Computed values

| Crystal | Symmetry | System | measured | Method | Result |
|---|---|---|---|---|---|
| tetragonal FeIn2Se4 | I-42m, #121 | - | - | r2SCAN+rVV10 | theoretical least direct gap 0.44 eV |
| Li3MgNiCrMo2O8 | C222 | - | - | r2SCAN+U | theoretical least direct gap 1.95 eV |
| orthorhombic MgBeSe2 | Pna21, #33 | - | - | r2SCANh | theoretical least direct gap 4.40 eV; theoretical band gap with spin-orbit coupling 4.27 eV; density 3.72 g/cm³; energy above competing phases 40 meV/atom |
| orthorhombic FeInHf2O6 | Pca21, #29 | - | - | r2SCAN+U | theoretical least direct gap 0.88 eV |
| triclinic SiN2O7 | P-1, #2 | - | - | r2SCAN+rVV10 | theoretical least direct gap 1.30 eV |
| monoclinic ZnFeAuSe3 | Cm, #8 | - | - | r2SCAN+rVV10 | theoretical least direct gap 0.25 eV |
| rhombohedral Fe6WO12 | R-3, #148 | - | - | hybrid DFT (HSE06) | theoretical least direct gap 3.24 eV |
| tetragonal BaNiO2 | P4/nmm, #129 | - | - | r2SCAN+U | theoretical least direct gap 2.02 eV |
| tetragonal CaCuO2 | P4/mmm, #123 | - | - | hybrid DFT (HSE06) | theoretical least direct gap 3.08 eV; density 4.79 g/cm³; energy above competing phases 15 meV/atom |
| YAl3O6 | C2/c | - | - | hybrid DFT (HSE06) | theoretical least direct gap 6.54 eV; theoretical band gap with spin-orbit coupling 6.25 eV |
| monoclinic Co2NBr | C2, #5 | - | - | hybrid DFT (HSE06) | theoretical least direct gap 1.88 eV |
| ThTaN3 | Pnma | - | - | B3LYP | theoretical least direct gap 1.93 eV; theoretical band gap with spin-orbit coupling 1.85 eV; density 11.30 g/cm³; energy above competing phases -121 meV/atom |
| trigonal Bi2Ge2Te2Se3 | P-3m1, #164 | - | - | vdW-DF3-opt2 | theoretical least direct gap 0.15 eV |
| tetragonal MnPd2F6 | P42/mnm, #136 | - | - | r2SCAN+U | theoretical least direct gap 1.51 eV |
| tetragonal Zn2Ge5(NH2)4S10 | I-4, #82 | - | - | hybrid DFT (HSE06) | theoretical least direct gap 4.03 eV; density 1.60 g/cm³; energy above competing phases 55 meV/atom |
| orthorhombic SnTa2O7 | Pnna, #52 | no spin | - | r2SCAN+rVV10 | theoretical least direct gap 3.50 eV |
| orthorhombic Zn3InAlN4 | Pna21, #33 | - | - | DFT (r2SCAN) | theoretical least direct gap 0.27 eV |
| tetragonal CuZn2O3 | P42/mmc, #131 | - | - | DFT (r2SCAN) | theoretical least direct gap 1.27 eV |
| monoclinic NiFeHTeO6 | P21, #4 | - | - | r2SCAN+U | theoretical least direct gap 2.01 eV |
| triclinic SrLa3SbSe4 | P-1, #2 | - | - | DFT (r2SCAN) | theoretical least direct gap 1.37 eV |
| MgZnTe2 | Pna21 | - | - | hybrid DFT (HSE06) | theoretical least direct gap 2.74 eV; density 4.56 g/cm³; energy above competing phases 13 meV/atom |
| tetragonal NaAgXeO2 | I41/amd, #141 | - | - | DFT (r2SCAN) | theoretical least direct gap 1.58 eV |
| monoclinic Zn3Fe2GeS8 | Pc, #7 | - | - | hybrid DFT (HSE06) | theoretical least direct gap 2.42 eV |
| orthorhombic Bi2InOsO7 | Amm2, #38 | - | - | hybrid DFT (HSE06) | theoretical least direct gap 1.66 eV |
| MgGeP2 | I-42d | - | MgGeP2 (sphalerite, F-43m): band gap 2.0 eV | hybrid DFT (HSE06) | theoretical least direct gap 2.11 eV |
| triclinic TiTaO3 | P1, #1 | - | - | r2SCAN+U | theoretical least direct gap 0.90 eV |
| orthorhombic CdMn3Se4 | Pmma, #51 | - | - | hybrid DFT (HSE06) | theoretical least direct gap 2.32 eV |
| ringwoodite (Mg2SiO4) | - | - | Mg2SiO4 (forsterite, olivine, Pnma): band gap 8.8 eV (approximate) | DFT (r2SCAN) | theoretical least direct gap 5.96 eV |
| Mg3ScN3 | Pmma | - | - | DFT (r2SCAN) | theoretical least direct gap 1.14 eV |
| rhombohedral BaLaNbVO6 | R-3, #148 | - | - | hybrid DFT (HSE06) | theoretical least direct gap 1.72 eV; density 6.53 g/cm³; energy above competing phases 26 meV/atom |
| orthorhombic Sc2Te2S | Fdd2, #43 | - | - | r2SCAN+rVV10 | theoretical least direct gap 0.41 eV |
| monoclinic CrGeO3(OH) | Cc, #9 | - | - | hybrid DFT (HSE06) | theoretical least direct gap 4.36 eV; theoretical band gap with spin-orbit coupling 4.06 eV |